Relaxed structures from a DFT study of an O vacancy near the interface of Al-doped HfO2/SiO2 on Si(001)

They can include metastable forms and reference structures, such as a clean host or a free molecule. Learned potentials proposed many of the starting structures, and made any amorphous part.

A reaction's end (Al4H6Hf30O130Si122), relaxed in HSE06:
292
Lattice="10.8885 0 0 0 10.8885 0 1.0586 -0.7859 38.2747" pbc="T T T"
O 2.979 2.812 0.158
Si 9.403 9.197 0.287
Si 1.969 1.561 0.401
Si 9.954 4.245 0.469
Si 1.222 6.494 0.531
Si 6.463 0.767 0.577
Si 7.261 6.929 0.557
Si 4.107 3.855 0.673
Si 4.818 9.938 0.652
Si 0.228 2.605 1.667
Si 0.101 8.129 1.736
Si 8.319 10.769 1.7
Si 2.995 -0.036 1.786
Si 2.869 5.426 1.848
Si 8.412 5.364 1.841
Si 5.69 8.124 1.827
Si 5.639 2.579 1.859
Si 9.717 1.269 3.024
Si 1.551 9.469 3.047
Si 1.533 3.972 3.145
Si 7.02 3.989 3.134
Si 4.272 6.781 3.141
Si 9.714 6.764 3.201
Si 7.055 9.429 3.209
Si 4.258 1.295 3.256
Si 0.191 -0.068 4.421
Si 5.652 -0.091 4.532
Si 8.391 2.629 4.457
Si 0.193 5.36 4.497
Si 5.637 5.374 4.463
Si 2.893 8.129 4.47
Si 2.886 2.662 4.551
Si 8.365 8.08 4.577
Si 7.018 1.296 5.84
Si 4.28 4.032 5.843
Si 9.711 4.003 5.85
Si 1.56 6.736 5.829
Si 9.749 9.472 5.839
Si 1.516 1.276 5.854
Si 6.972 6.713 5.88
Si 4.255 9.453 5.867
Si 2.889 -0.073 7.217
Si 8.371 -0.069 7.182
Si 11.06 2.644 7.214
Si 5.636 2.657 7.183
Si 2.924 5.39 7.187
Si 8.343 5.351 7.221
Si 5.605 8.082 7.223
Si 11.079 8.088 7.185
Si 4.271 1.304 8.55
Si 1.562 4.024 8.531
Si 6.994 9.471 8.533
Si 9.696 1.278 8.566
Si 6.972 3.997 8.574
Si 4.252 6.722 8.586
Si 9.709 6.744 8.558
Si 1.523 9.436 8.561
Si 5.645 -0.055 9.899
Si 11.038 -0.101 9.913
Si 8.318 2.615 9.913
Si 2.907 2.668 9.903
Si 5.616 5.359 9.932
Si 11.098 5.381 9.888
Si 2.876 8.083 9.914
Si 8.328 8.112 9.907
Si 1.532 1.273 11.211
Si 9.717 3.992 11.178
Si 4.263 9.457 11.203
Si 6.977 1.281 11.331
Si 4.265 4 11.304
Si 1.538 6.731 11.306
Si 6.959 6.76 11.262
Si 9.655 9.467 11.309
Si 2.935 -0.054 12.537
Si 11.023 2.603 12.537
Si 8.389 5.374 12.503
Si 5.549 8.113 12.615
Si 11.028 8.1 12.631
Si 8.293 -0.09 12.736
Si 5.62 2.65 12.692
Si 2.926 5.377 12.662
Si 1.515 3.946 13.86
Si 7.018 4.108 13.919
Si 1.558 9.491 13.874
Si 4.243 1.251 14.015
Si 9.68 1.323 14.032
Si 9.665 6.713 13.957
Si 4.25 6.745 14.079
Si 6.864 9.429 14.066
Si 7.842 7.602 15.137
Si 0.497 0.198 15.2
Si 2.65 2.44 15.24
Si 10.872 5.095 15.167
Si 6.168 5.891 15.194
Si 8.567 3.012 15.275
Si 2.968 8.309 15.319
Si 5.217 10.505 15.429
O 1.55 1.322 15.746
O 9.74 4.059 15.717
O 4.094 9.378 15.818
H 3.232 3.09 16.44
O 0.818 5.575 16.475
H 8.175 7.925 16.541
O 10.917 10.277 16.54
O 2.15 7.8 16.644
O 7.847 2.608 16.683
O 6.026 5.433 16.762
O 5.639 0.233 16.866
Si 1.133 6.821 17.436
O 10.607 7.488 17.828
O 9.74 1.299 17.869
Si 10.355 -0.179 17.974
Si 8.333 2.047 18.117
O 4.042 4.99 18.339
Si 5.559 5.549 18.288
Si 5.964 0.083 18.451
O 9.273 9.628 18.467
O 7.236 1.05 18.686
O 1.805 6.306 18.803
O 6.398 9.457 18.768
O 5.596 7.054 18.853
Si 9.612 8.109 18.935
O 8.147 7.442 19.006
O 0.581 -0.207 19.153
O 8.576 3.17 19.258
O 6.479 4.659 19.254
O 4.792 0.546 19.45
Si 2.922 5.346 19.44
Si 6.702 8.053 19.475
O 2.19 3.953 19.92
Si 7.636 4.091 20.193
O 10.327 8.053 20.383
Si 11.176 0.295 20.66
H 1.14 1.462 20.73
O 3.63 6.056 20.701
O 8.642 5.244 20.778
O 9.606 0.812 20.869
O 6.688 8.146 21.088
O 6.839 0.252 21.299
Hf 4.833 0.755 21.428
Si 2.281 3.292 21.381
O 6.921 3.32 21.437
O 3.32 2.117 21.55
H 10.886 2.673 21.744
Si 8.328 0.431 21.798
O 0.643 10.137 21.818
O 0.762 3.09 22.146
Si 9.154 5.71 22.226
O 2.009 7.877 22.219
Hf 10.941 8.281 22.227
O 3.879 10.181 22.214
O 2.557 4.462 22.468
O 10.763 5.705 22.494
Al 7.572 8.498 22.511
O 8.785 9.87 22.525
Hf 3.206 6.409 22.579
O 8.907 7.297 22.638
O 8.224 1.395 23.126
O 8.286 4.796 23.261
O 5.328 1.607 23.358
Hf 6.872 2.976 23.398
Al 0.935 4.523 23.498
O 4.336 7.697 23.553
Hf 2.92 9.401 23.685
O 6.962 8.917 24.105
O 0.787 8.78 24.227
O 5.223 3.867 24.343
O 1.929 5.888 24.299
Hf 8.672 -0.213 24.627
O 10.388 0.721 24.647
O 10.471 3.917 24.59
O 2.752 0.42 24.657
O 2.092 3.285 24.719
Hf 3.9 2.218 24.791
Hf 8.789 5.106 25.259
O 6.97 6.179 25.283
Hf 5.612 7.932 25.285
O 7.601 3.413 25.367
Hf 11.261 2.234 25.473
O 3.972 9.265 25.468
O 7.66 0.858 25.814
O 10.211 6.349 25.789
O 4.34 6.255 25.923
Hf 11.056 8.179 26.04
O 9.348 9.353 26.011
Hf 2.501 5.209 26.071
Hf 5.75 4.752 26.154
O 4.5 1.295 26.477
O 3.914 3.767 26.627
Hf 3.017 -0.193 26.727
O 1.656 1.505 26.846
O 0.98 4.26 27.126
O 1.536 6.778 27.052
O 6.387 8.524 27.078
O 1.487 9.328 27.13
Hf 8.101 2.235 27.174
O 10.111 2.253 27.19
O 8.709 4.67 27.352
O 6.303 3.249 27.58
O 6.153 5.865 27.916
O 9.994 7.696 27.866
Hf 10.457 5.684 28.002
Hf 8.698 9.273 28.009
O 3.879 9.09 28.244
O 7.941 0.371 28.318
Hf 4.472 2.399 28.337
Hf 1.023 2.617 28.515
O 3.119 0.783 28.62
Hf 2.085 7.981 28.672
Hf 5.666 7.689 28.773
O 3.651 6.617 29.039
O 2.813 3.411 29.113
O 10.198 10.022 29.054
Hf 7.151 4.707 29.191
O 7.985 2.816 29.436
O 7.674 8.269 29.384
O 5.445 0.94 29.507
O 10.878 4.11 29.472
O 11.673 6.61 29.616
O 5.253 3.894 29.816
O 8.949 5.765 29.785
Hf 3.881 -0.551 29.936
Hf 7.429 1.062 30.084
O 1.894 9.485 30.123
Hf 3.642 5.027 30.237
O 0.853 1.528 30.301
O 6.485 6.322 30.453
O 5.079 8.691 30.509
Hf 10.956 -0.406 30.742
Al 8.116 7.101 30.761
Hf 10.961 5.369 31.047
O 8.93 0.196 31.154
O 2.001 4.871 31.458
O 3.839 -0.063 31.827
O 6.579 0.319 31.838
O 4.071 6.157 31.83
Al 1.233 2.208 31.922
O 9.503 6.636 32.045
O 7.512 8.252 32.032
O 10.122 9.181 32.227
Hf 5.464 7.633 32.287
O 10.903 3.484 32.365
O 0.956 7.082 32.541
O 11.476 0.674 32.639
O 2.776 2.486 32.644
Si 5.173 0.02 32.687
Hf 7.988 10.035 32.764
Si 10.406 7.724 32.904
O 7.3 3.463 33.169
O 6.301 6.059 33.231
Hf 2.575 6.04 33.26
O 5.703 9.492 33.264
O 3.551 8.008 33.389
O 5.134 1.397 33.503
O 4.705 3.935 33.533
O 9.183 1.445 33.618
Si 3.959 2.497 33.721
Si 6.205 4.567 33.767
Si 10.709 0.96 34.044
Si 10.975 3.74 34.032
Si 8.321 2.745 34.23
O 1.08 4.943 34.214
O 10.13 8.007 34.495
O 11.437 2.277 34.646
O 9.446 3.875 34.575
O 3.521 -0.438 34.687
O 7.635 -0.436 34.691
Si 3.228 8.866 34.739
O 10.689 -0.326 34.995
O 3.488 5.868 35.016
O 1.643 8.655 34.998
O 3.521 2.123 35.249
O 6.6 4.584 35.318
Si 11.032 9.025 35.441
O 7.53 2.074 35.455
Si 7.101 0.549 35.859
Si 3.905 0.654 35.856
O 4.041 8.221 35.971
O 5.493 0.5 36.163
Si 3.907 6.641 36.345
Si 6.371 4.958 36.845
O 5.309 6.159 36.973
O 10.859 8.903 37.031
O 2.929 0.265 37.105
O 7.852 0.24 37.257
H 10.357 2.913 37.528
O 7.758 5.431 37.484
O 2.801 6.505 37.498
H 5.602 8.841 37.51
O 5.849 3.647 37.598
O 1.241 4.569 38.261
O 9.374 7.244 38.262
